Computed values

PdNiAgIn2 (P3m1, trigonal)
functional: LDA
electronic density of states near the Fermi level (within about 0.2 eV): 0.513 states/eV per atom

Fe2Cu3 (I4/mmm)
functional: AM05
remark: doubtful: it includes the strain energy of another functional's geometry
enthalpy of formation: 0.15 eV per atom

MgScTi (P4/nmm)
functional: r2SCAN-L
electronic density of states near the Fermi level (within about 0.2 eV): 1.194 states/eV per atom

Ba2Ag2In (Immm, orthorhombic)
functional: HSE06
electronic density of states near the Fermi level (within about 0.2 eV): 0.604 states/eV per atom

CsAlS2 (C2/c, monoclinic), uniaxial [010] strain of +1.6%
functional: sX-LDA
computed smallest valence-to-conduction band gap at the same k-point: 3.813 eV

Hf2TiCoV4Ge4 (Amm2, orthorhombic)
functional: r2SCAN+rVV10
electronic density of states near the Fermi level (within about 0.4 eV): 0.670 states/eV per atom

Cs2KInBr4 (P2/m)
functional: PBEsol
mean electronic dielectric constant ε_∞: 3.241
static refractive index n(0) averaged over directions: 1.800

MoN2F4 (P-1, triclinic), +1.6% strain along the [100] axis, no transverse cell relaxation
functional: HSE06
largest single-site spin moment (m_max): 1.215 Bohr magnetons

ordered Ta0.25Nb0.75S2 (C2/m, monoclinic)
functional: r2SCAN+D3(BJ)
mean distance between the tantalum site and the 6 closest atoms: 2.459 Å

RhCu2Al4 (I4/mmm, tetragonal)
functional: MACE-MPA-0 (machine-learned potential)
compression modulus: 133 GPa

Y2ScInO (P4/mmm)
functional: PBEsol
remark: without LO-TO splitting
top zone-centre optical mode: 415 cm-1

CdGa4P4S (R3m)
functional: r2SCAN
remark: without LO-TO splitting
top zone-centre optical mode: 384 cm-1